tetragonal ScTiZnAl (space group I-4m2, #119) by r2SCAN → plasma energy 2.08 eV, root-mean-square Fermi velocity 2.78 ×10⁵ m/s, product of resistivity and mean free path 35.5 ×10⁻¹⁶ Ω m², lowest plasma frequency ωp 1.92 eV, ħω_p (max) 2.15 eV, product of resistivity and electron mean free path along the most favourable axis 31.3 ×10⁻¹⁶ Ω m²